First-principles data

[HSE06] Na7Be8MnSiO4(AsO4)7 [C2, #5]: calculated band-gap energy = 5.19 eV
[r²SCAN] Y3Nb2Si3 [P63/mcm, #193] (remark: the magnetic order is undecided): total magnetic moment per atom = 0.04 μB per atom
[r²SCAN] Cu3Al2 [Cmcm, #63]: heat of formation = -0.23 eV/atom; vs expt.: Cu3Al2 (phase not stated): formation enthalpy -26.2 kcal/mol (298 K)
[r2SCAN+U+rVV10] HfV2O6 [C2/m, #12]: total magnetic moment per atom = 0.00 μB per atom
[r2SCAN+U] brownmillerite-type Ca2MnAlO5: maximum local moment m_max = 3.37 Bohr magnetons, magnetisation μ_0M = 0.43 T, Fermi-level spin polarization magnitude = 100 %, lowest energy among non-FM spin configurations, referenced to FM = 5 meV per magnetic atom
[r2SCAN+rVV10] ordered Ba0.75Sr0.25Te0.5Se0.5 [Pm, #6]: mass per unit volume = 4.98 g cm⁻³, E_compound − E_competing phases = 32 meV per atom, atomisation energy per atom = 4.60 eV/atom
[r²SCAN] Sc5GeSe5 [C2/m, #12]: bulk modulus = 73 GPa
[r²SCAN] Na2Li8O5 [C2/m]: calculated band-gap energy = 4.30 eV
[HSE06] Sr3SnO [R-3m, #166]: calculated band-gap energy = 0.97 eV
[HSE06] Sr3Al2Ge3O12 [Ia-3d, #230]: cell volume per atom = 11.9 Å³ per atom
[r2SCAN+rVV10] Na3VSe4 [P212121, #19]: shear modulus G = 11 GPa, elastic modulus = 28 GPa
[r2SCAN+rVV10] LaReO4(CO3) [P21/c, #14], (001) facet: surface energy per unit area = 0.38 J m-2
[r²SCAN] BaGd3YSi3O13 [P63, #173]: mass per unit volume = 5.97 g cm⁻³, E_compound − E_competing phases = 8 meV per atom, atomisation energy per atom = 6.80 eV/atom
[r²SCAN] (112)-oriented VW4Ge2Si surface [I4/mcm, #140]: surface energy per unit area = 2.18 J m-2
[r²SCAN] Cu11Au7Si2 [Cm], (001) surface: surface energy per unit area = 1.15 J m-2
[r2SCAN+U ΔSCF, scaled to measurement] Sr2Mg2ON2 [R-3m, #166]: estimated E_abs (Ce³⁺, lowest 4f→5d) = 2.20 eV
[r²SCAN] CaHfN2 [R-3m, #166]: mass per unit volume = 7.88 g cm⁻³, E_compound − E_competing phases = -183 meV per atom, atomisation energy per atom = 6.32 eV/atom
[r²SCAN] BiCuSc2Mo6O24 [P21], (001) surface, on: anion: H adsorption energy at an anion site = -2.06 eV
[r²SCAN] Ca3RuO6 [R-3, #148]: elongation ratio of the Wulff shape = 1, Wulff shape flatness = 1, area fraction of the dominant facet family in the Wulff shape = 21 %, average surface energy γ_avg of the Wulff particle = 0.95 J m-2, energy of formation of a 5 nm nanocrystal = -2.305 eV/atom, ECS sphericity = 0.96
[r²SCAN] Ti5Pt2B8 [Pmmm, #47]: mass per unit volume = 7.98 g cm⁻³, E_compound − E_competing phases = 35 meV per atom, atomisation energy per atom = 6.67 eV/atom, Fermi-level density of states = 0.23 per eV per atom
[a fit to the RPA's screening (on r2SCAN's bands)] LiSr3YMg7N8 [P3m1, #156]: screening wavenumber = 1.31 Å⁻¹
[r2SCAN+rVV10] GdFeSc30Te16Se32 [Pmm2, #25] (remark: the magnetic order is undecided): maximum local moment m_max = 7.00 Bohr magnetons, magnetisation μ_0M = 0.07 T, lowest energy among non-FM spin configurations, referenced to FM = 0.0 meV per magnetic atom
[G0W0 with spin-orbit coupling] GaAl3Te6 [P1]: calculated band-gap energy = 1.86 eV
[r²SCAN] (01-14)-oriented RbSc3Th2Se6 surface [P-3m1, #164]: work function Φ = 2.62 eV